DFT results

tetragonal strontium lutetium oxide (SrLu₂O₄) (I4₁/amd), substitutional Cl impurity at the O site (Cl_O), 1 in 16
functional: GGA-PBEsol
ΔE_sub: 3.79 eV

Ti2Ag (I4/mmm), W substituting for Ag, 1 in 9
functional: OFR2
remark: doubtful: it includes the strain energy of another functional's geometry
ΔE_sub: 0.83 eV

YScSe2 (R-3m), S substituting for Se, 1 in 14
functional: r2SCAN+D3(BJ)-ATM
ΔE_sub: -0.83 eV

Co2ZrSi2 (I4/mmm), Bi substituting for Zr, 1 in 5
functional: optB88-vdW
remark: doubtful: it includes the strain energy of another functional's geometry
ΔE_sub: 4.40 eV

rhombohedral InAl₂BP₄ (R3m), substitutional Ga impurity at the Al site (Ga_Al) (site 1 of 2), 1 in 8
functional: HSE
ΔE_sub: 0.47 eV

monoclinic FeZrBr₆ (C2/m), substitutional Cr impurity at the Fe site (Cr_Fe), 1 in 4
functional: HSE
remark: doubtful: it includes the strain energy of another functional's geometry
ΔE_sub: 0.42 eV

Sn2Si3C2Ge3 (I-4m2), Pb substituting for Si (next to 4 C), 1 in 15
functional: BEEF-vdW
remark: doubtful: it includes the strain energy of another functional's geometry
ΔE_sub: -0.25 eV

tetragonal Rb₃PdF₅ (P4/mbm), substitutional Cl impurity at the F site (Cl_F) (next to 4 Rb), 1 in 20
functional: DFT-LDA
remark: doubtful: it includes the strain energy of another functional's geometry
ΔE_sub: 1.82 eV

monoclinic Pd₂Ag₅ (C2/m), substitutional Cu impurity at the Ag site (Cu_Ag) (site 1 of 3), 1 in 20
functional: r2SCAN+rVV10+SOC
remark: doubtful: it includes the strain energy of another functional's geometry
ΔE_sub: 0.29 eV

Sc3PdAl3Si2 (P31m), As substituting for Si, 1 in 6
functional: PET-OMat-S (machine-learned potential)
ΔE_sub: -0.22 eV

rhombohedral Pt₂Cu₂Al (R-3m), substitutional Pd impurity at the Pt site (Pd_Pt), 1 in 14
functional: GGA-PBEsol
ΔE_sub: 0.00 eV

monoclinic strontium dialuminate (SrAl₄O₇) (C2/c), substitutional Se impurity at the Al site (Se_Al) (site 1 of 2), 1 in 8
functional: BEEF-vdW
remark: doubtful: it includes the strain energy of another functional's geometry
ΔE_sub: 8.94 eV

NiAs-type PtSn, substitutional Na impurity at the Sn site (Na_Sn), 1 in 16
functional: r²SCAN
ΔE_sub: 0.76 eV

hexagonal Ti₂PBi (P6₃/mmc), substitutional S impurity at the P site (S_P), 1 in 8
functional: HSE
remark: doubtful: it includes the strain energy of another functional's geometry
ΔE_sub: -0.27 eV

monoclinic CsRbAg₂HfSe₄ (P2), substitutional Ta impurity at the Hf site (Ta_Hf), 1 in 4
functional: r2SCAN+D3(BJ)-ATM
ΔE_sub: 2.78 eV

rhombohedral MgSc₂Au₄Al (R-3m), substitutional Li impurity at the Mg site (Li_Mg), 1 in 4
functional: r2SCAN+D3(BJ)-ATM
remark: doubtful: it includes the strain energy of another functional's geometry
ΔE_sub: 0.18 eV

beta-tellurium(VI) oxide, substitutional Rh impurity at the Te site (Rh_Te), 1 in 8
functional: vdW-DF-cx
remark: doubtful: it includes the strain energy of another functional's geometry
ΔE_sub: 2.83 eV

TaRh2Zn (I4/mmm), Cu substituting for Rh, 1 in 16
functional: BEEF-vdW
ΔE_sub: 1.60 eV

CaScAuSe3 (P21/m), K substituting for Ca, 1 in 4
functional: GGA-PBEsol
ΔE_sub: 2.15 eV

monoclinic BiAt (C2/m), substitutional Sb impurity at the Bi site (Sb_Bi) (3-fold site), 1 in 12
functional: DFT-LDA
remark: doubtful: it includes the strain energy of another functional's geometry
ΔE_sub: 0.04 eV

calcium metagermanate wollastonite, substitutional Bi impurity at the Ge site (Bi_Ge) (site 2 of 3), 1 in 6
functional: r2SCAN+D3(BJ)-ATM
ΔE_sub: 3.92 eV

monoclinic MgSn₅Te₆ (C2/m), substitutional Au impurity at the Sn site (Au_Sn) (site 2 of 3), 1 in 15
functional: HSE
remark: doubtful: it includes the strain energy of another functional's geometry
ΔE_sub: 1.00 eV

CaAl2Te4 (Cccm), Si substituting for Al, 1 in 12
functional: r²SCAN
ΔE_sub: 2.18 eV

hexagonal LuPtAs (P6₃/mmc), substitutional Au impurity at the Pt site (Au_Pt), 1 in 12
functional: HSE
remark: doubtful
ΔE_sub: 1.17 eV

monoclinic Cu₂HgGeSe₂Te₂ (C2), substitutional In impurity at the Hg site (In_Hg), 1 in 4
functional: HSE
ΔE_sub: 0.10 eV

HgZn2Te3 (C2), Ga substituting for Hg, 1 in 4
functional: r²SCAN
ΔE_sub: 0.52 eV

kusachiite (bismuth cuprate), substitutional Pt impurity at the Bi site (Pt_Bi), 1 in 8
functional: GGA-PBEsol
remark: not the ground state
ΔE_sub: 3.50 eV

cubic cadmium(II) selenide (CdSe) (Fm-3m), substitutional Hg impurity at the Cd site (Hg_Cd), 1 in 16
functional: PET-OMat-S (machine-learned potential)
ΔE_sub: 0.88 eV

hexagonal Sc₃GeN₂ (P6₃/mmc), substitutional C impurity at the N site (C_N), 1 in 12
functional: MACE-MPA-0 (machine-learned potential)
ΔE_sub: 2.49 eV

AgCu2PS4 (Pmn21), Ni substituting for Ag, 1 in 4
functional: GGA-PBEsol
ΔE_sub: 0.24 eV

monoclinic HfPt₃Pd₄ (C2/m), substitutional Ta impurity at the Hf site (Ta_Hf), 1 in 4
functional: r²SCAN
ΔE_sub: 1.23 eV

tetragonal BaZnAl₃ (I4mm), substitutional Sn impurity at the Al site (Sn_Al) (5-fold site), 1 in 15
functional: r²SCAN
ΔE_sub: -0.44 eV